Simulation summary

| crystal | space group | case | method | remark | result |
|---|---|---|---|---|---|
| diamond cubic Si | Fd-3m | Pt on Si's site next to interstitial Na, charge 0, spin 1/2, about C1 symmetry, nucleus: Si with 4 Si at 2.35 to 2.36 Å, 5.93 Å from the atom with the most spin | r²SCAN on HSE06 geometries | the ground state is unsure; the isotropic part lacks core polarization | Fermi-contact hyperfine coupling a for silicon-29 -25.2 MHz; A_dip(²⁹Si) (A∥ = A_iso + 2A_dip) -3.86 MHz |
| lone Co adatom on stepped Ti(0001) at the B step (triangular microfacet) | - | - | r²SCAN+rVV10 | this method missed its lab check on barriers | E_a for hopping along the step foot 0.192 eV; downhill hopping barrier across the step, from the upper edge 1.219 eV; step-down diffusion barrier via atomic exchange, relative to the upper-edge site 0.198 eV |